Ta5Al6 (Cmmm, #65) by r²SCAN => density of states within about 0.4 eV of the Fermi energy 0.476 states/eV per atom
CoPt2Ge4 (C2/m, #12) by PBEsol => V/N 16 Å³ per atom
InGaAl2BAs5 (Cm, #8) by PET-OMAD-S (machine-learned potential) => bulk modulus B 70 GPa
TaNb5N6 (R3, #146) by LDA => density of states within about 0.4 eV of the Fermi energy 0.341 states/eV per atom
Mn3Ga4 (Immm, #71) by SevenNet-l3i5 (machine-learned potential) => ΔHf 0.0 eV/atom
Ti3TaC3 (Cmcm, #63), -1.6% biaxial strain in the (010) plane by PBEsol => V/N 11 Å³ per atom
NaGeBiTe3 (P3m1, #156), -1% uniaxial strain along [0001] by DD-r2SCANH => theoretical minimum direct band gap 1.474 eV
Zn3Hg3Se5Te (P3m1, #156) by PBEsol (remark: without LO-TO splitting) => highest optical phonon frequency at Γ 223 1/cm
MgPbSe2 (P4/mmm, #123) by BEEF-vdW => V/N 27 Å³ per atom
HgGeTeO6 (P312) by PBEsol => elastic stiffness c33 135.4 GPa, elastic stiffness c44 16.47 GPa, Poisson's ratio from the Hill-averaged bulk and shear moduli 0.368, polycrystalline longitudinal sound velocity 4.880 km/s, transverse elastic wave velocity in the polycrystal 2.232 km/s, elastic-constant Debye temperature TD 323.3 K
Nb4CoNi3Ge4 (I-42m, #121) by PBEsol => ΔHf -0.5 eV/atom
TiBr2Cl (Amm2, #38), -0.5% biaxial strain in the (100) plane by v2-sregTM => theoretical minimum direct band gap 0.409 eV
ZrNbTi2Si4 (Pmmm, #47) by PBEsol => density of states within about 0.2 eV of the Fermi energy 0.558 states/eV per atom
Ni7Hg (Fm-3m, #225) by TM => theoretical band gap Eg 0.0 eV
Y2CoMnCSi2 (Cm), -3% uniaxial strain along [001] by SevenNet-0 (machine-learned potential) => V/N 16 Å³ per atom
V2Pt3 (Immm, #71), at 6 GPa by LDA => density of states within about 0.2 eV of the Fermi energy 0.817 states/eV per atom